PBEsol ΔSCF on r²SCAN+rVV10 geometries predicts that a C atom (bonded to H, 2 C and Mg; one of 4 alike) of intact adsorbed MgCp2 on bare RuAl(110) surface (coverage 1.00 per nm²) (remark: its lab check passed, but had no case like this; partly dissociated, with a bond stretched by over 18%; at best metastable, as a reacted form is lower) has a C 1s BE (vs. EF, one-point calibration to experiment) of 284.16 eV.

HSE06 ΔSCF on r²SCAN+rVV10 geometries predicts that a C atom (in a molecule with no bond to the surface; bonded to H and 2 C; one of 2 alike) of intact adsorbed thiophene on non-crystalline Al2O3 carrying 7.2 OH per nm² of surface (coverage 0.90 per nm²) (remark: its lab check passed, but had no case like this; one small patch, and a learned potential made the glass; the surface is metastable, as it has a lower form; a bond of the surface opens) has a binding energy Eb of the carbon 1s level with respect to the vacuum level of the surface without adsorbates (calibrated to one measured line) of 289.65 eV.

r²SCAN ΔSCF on r²SCAN+rVV10 geometries gives a C atom (in a molecule with no bond to the surface; bonded to 3 H and C; C-C 1.52 Å; one of 2 alike) of intact adsorbed Zr(NEtMe)4 on non-crystalline SiO2 carrying 4.1 OH per nm² of surface (coverage 0.69 per nm²) (remark: its lab check passed, but had no case like this; one small patch, and a learned potential made the glass; the surface is metastable, as it has a lower form; at best metastable, as a reacted form is lower) a binding energy Eb of the carbon 1s level with respect to the vacuum level of the surface without adsorbates (calibrated to one measured line) of 290.10 eV.

r²SCAN ΔSCF on r²SCAN+rVV10 geometries predicts that a C atom (in CH3Cl2Si; bonded to 3 H and Si) of reacted SiMeCl3 (split into CH3Cl2Si (on Ir and O) and Cl (on Ir)) on O-covered Ir(111) (0.25 ML, fcc sites, 2×2) (coverage 0.98 per nm²) (remark: its lab check passed, but had no case like this; other products may be lower) has a C 1s BE (vs. EF, one-point calibration to experiment) of 283.72 eV.

PBEsol ΔSCF on r²SCAN+rVV10 geometries predicts that a C atom (bonded to 3 H and C) of intact adsorbed acetic acid on adsorbate-free CoSi2(111) cut to expose an intact Si-Co-Si sandwich layer (coverage 0.91 per nm²) (remark: its lab check passed, but had no case like this; at best metastable, as a reacted form is lower; the hole is probably overscreened in this small cell; a charge-transfer final state, so the main line may lie higher) has a C 1s BE (vs. EF, one-point calibration to experiment) of 286.10 eV.

RPBE ΔSCF on r²SCAN+rVV10 geometries gives a C atom (bonded to 3 H and C; one of 6 alike) of gaseous bis(tert-butylamino)silane (SiH2(NHtBu)2) (isolated molecule) an EB(C 1s) (E_vac = 0, calibrated to one experimental line) of 290.11 eV and a ΔBE(C 1s) vs. gas-phase CH4 (reference C bonded to 4 H) of -0.73 eV.

r²SCAN ΔSCF on r²SCAN+rVV10 geometries gives a C atom (bonded to 2 H, O and C) of intact adsorbed SiMe3(OEt) on adsorbate-free Ru (0001) facet (coverage 0.99 per nm²) (remark: its lab check passed, but had no case like this; at best metastable, as a reacted form is lower) a C 1s BE (vs. EF, one-point calibration to experiment) of 286.31 eV.

PBEsol ΔSCF on r²SCAN+rVV10 geometries predicts that a C atom (in C2H3O; bonded to O and C, and to Si and Ni of the surface) of reacted acetic acid (split into C2H3O (on Ni and Si) and OH (on Si)) on bare NiSi (010) substrate (Pnma axes, b < a, c) (coverage 0.89 per nm²) (remark: its lab check passed, but had no case like this; the thin slab distorts; the surface is metastable, as it has a lower form; other products may be lower) has a C 1s BE (vs. EF, one-point calibration to experiment) of 284.58 eV.